compound; space group; theory; result
Fe1 Ni2 Pd1 Pt1; No. 11; DFT (r2SCAN); formation energy -0.10 eV per atom
Cu1 S2 Ti1; No. 160; DFT (r2SCAN); "absorption of a small sphere in water (400 to 700 nm) 11 μm²/μm³; absorption of a small sphere in water (700 to 1350 nm) 3.4 μm²/μm³"